First-principles data

crystal	symmetry	functional	result
Ti₁₀GaSb₅	I422, #97	DFT-r2SCAN	states at the Fermi level per eV per atom of its element (Ti 3d) 1.27; states at the Fermi level per eV per atom of its element (Ga 4s) 0.004; states at the Fermi level per eV per atom of its element (Ga 4p) 0.12; states at the Fermi level per eV per atom of its element (Sb 5s) 0.007; states at the Fermi level per eV per atom of its element (Sb 5p) 0.064
La₄YGa₅	P4/mmm, #123	DFT-r2SCAN	width of hyperbolic range 0.00 eV; mean interband ε2 from 800 to 2500 nm 38
Zn₄O(AsO₄)₂	P2₁/c, #14	r2SCAN shifted to the HSE06 gap	onset of direct absorption at 1 per μm 4.30 eV; calculated onset above band gap 0.49 eV; onset of direct absorption at 10 per μm 5.38 eV; direct absorption at 589 nm 0.00 per μm; efficiency of an ideal solar cell 0.5 μm thick by direct absorption 0.1 %
CaBiO(PO₄)	P1̄, #2	DFT-r2SCAN	electrons per atom (filled shells, O 2p) 5.1; band centre from the valence band top (filled shells, O 2p) -2.78 eV